YIrPdIn in F-43m, 193Ir Mössbauer spectrum | r²SCAN | isomer shift (IS) at the Ir site relative to Ir metal 0.45 mm/s | quadrupolar splitting for Ir 0.00 mm/s
CaIr3Sn7 in R-3c, 193Ir Mössbauer spectrum | r²SCAN | isomer shift (IS) at the Ir site relative to Ir metal -0.78 mm/s
Mg$_2$Ir$_2$Si in No. 71, iridium-193 Mössbauer spectra | r²SCAN | isomer shift (IS) at the Ir site relative to Ir metal 0.92 mm/s
LaIr$_3$Si$_2$ in No. 191, iridium-193 Mössbauer spectra | r²SCAN | isomer shift (IS) at the Ir site relative to Ir metal -0.09 mm/s
Ba$_2$FeIr$_3$O$_{12}$ in No. 166, iridium-193 Mössbauer spectra | r²SCAN | isomer shift (IS) at the Ir site relative to Ir metal 0.20 mm/s
Yb$_2$IrIn$_8$ in No. 123, iridium-193 Mössbauer spectra | r²SCAN | isomer shift (IS) at the Ir site relative to Ir metal -0.67 mm/s
HoIrGe2 in Immm, 193Ir Mössbauer spectrum | r²SCAN | isomer shift (IS) at the Ir site relative to Ir metal 0.21 mm/s
Sc$_2$IrSi in No. 11, iridium-193 Mössbauer spectra | r²SCAN | isomer shift (IS) at the Ir site relative to Ir metal 1.40 mm/s
La$_4$Ir$_2$Ag$_5$ in No. 10, iridium-193 Mössbauer spectra | r²SCAN | isomer shift (IS) at the Ir site relative to Ir metal 2.26 mm/s
Ca$_2$MnIr$_2$ in No. 15, iridium-193 Mössbauer spectra | r²SCAN | isomer shift (IS) at the Ir site relative to Ir metal 1.90 mm/s
Sc$_2$Ir$_2$O$_7$ in No. 227, iridium-193 Mössbauer spectra | r²SCAN | isomer shift (IS) at the Ir site relative to Ir metal -0.73 mm/s
Ca$_2$Ir$_2$In$_3$ in No. 12, iridium-193 Mössbauer spectra | r²SCAN | isomer shift (IS) at the Ir site relative to Ir metal 0.04 mm/s
Sr$_2$Ir$_2$GaSi in No. 99, iridium-193 Mössbauer spectra | r²SCAN | isomer shift (IS) at the Ir site relative to Ir metal -0.12 mm/s
HfIr2Zn in Fm-3m, 193Ir Mössbauer spectrum | r²SCAN | isomer shift (IS) at the Ir site relative to Ir metal -0.15 mm/s | quadrupolar splitting for Ir 0.00 mm/s
FeIrCl$_6$ in No. 163, iridium-193 Mössbauer spectra | r²SCAN+rVV10 | isomer shift (IS) at the Ir site relative to Ir metal -1.82 mm/s
LuIrSi in No. 62, iridium-193 Mössbauer spectra | r²SCAN | isomer shift (IS) at the Ir site relative to Ir metal 0.40 mm/s
AcNiIrO6 in P312, 193Ir Mössbauer spectrum | r²SCAN | isomer shift (IS) at the Ir site relative to Ir metal 0.85 mm/s
Ca$_3$IrN$_3$ in No. 176, iridium-193 Mössbauer spectra | r²SCAN | isomer shift (IS) at the Ir site relative to Ir metal 1.79 mm/s
Ba$_3$Ir$_4$Sn$_{16}$ in No. 139, iridium-193 Mössbauer spectra | r²SCAN | isomer shift (IS) at the Ir site relative to Ir metal -0.43 mm/s
Mg2Ir2B in Immm, 193Ir Mössbauer spectrum | r²SCAN | isomer shift (IS) at the Ir site relative to Ir metal 0.30 mm/s
Sc$_4$Ir$_2$Pd in No. 166, iridium-193 Mössbauer spectra | r²SCAN | isomer shift (IS) at the Ir site relative to Ir metal 2.44 mm/s
NbMnNiIr in Pmmm, 193Ir Mössbauer spectrum | r²SCAN | isomer shift (IS) at the Ir site relative to Ir metal 1.41 mm/s
Ba$_2$IrTaO$_6$ in No. 225, iridium-193 Mössbauer spectra | r²SCAN | isomer shift (IS) at the Ir site relative to Ir metal -2.25 mm/s | quadrupolar splitting for Ir 0.00 mm/s
Zr$_2$Mo$_3$Ir in No. 194, iridium-193 Mössbauer spectra | r²SCAN | isomer shift (IS) at the Ir site relative to Ir metal 1.49 mm/s
YIrSn3 in I4mm, 193Ir Mössbauer spectrum | r²SCAN | isomer shift (IS) at the Ir site relative to Ir metal -0.44 mm/s
Y$_6$Rh$_5$Ir in No. 65, iridium-193 Mössbauer spectra | r²SCAN | isomer shift (IS) at the Ir site relative to Ir metal 1.81 mm/s
Sc$_2$Ir$_3$Si in No. 194, iridium-193 Mössbauer spectra | r²SCAN | isomer shift (IS) at the Ir site relative to Ir metal 0.70 mm/s
Gd$_3$Ir in No. 62, iridium-193 Mössbauer spectra | r²SCAN | isomer shift (IS) at the Ir site relative to Ir metal 2.83 mm/s
MgZrIr$_2$ in No. 225, iridium-193 Mössbauer spectra | r²SCAN | isomer shift (IS) at the Ir site relative to Ir metal 0.53 mm/s | quadrupolar splitting for Ir 0.00 mm/s
LaIr$_2$Ga$_3$ in No. 63, iridium-193 Mössbauer spectra | r²SCAN | isomer shift (IS) at the Ir site relative to Ir metal -0.30 mm/s
VMoIrSi in F-43m, 193Ir Mössbauer spectrum | r²SCAN | isomer shift (IS) at the Ir site relative to Ir metal 0.12 mm/s | quadrupolar splitting for Ir 0.00 mm/s
Rb3NaIr2O9 in P63/mmc, 193Ir Mössbauer spectrum | r²SCAN | isomer shift (IS) at the Ir site relative to Ir metal 1.69 mm/s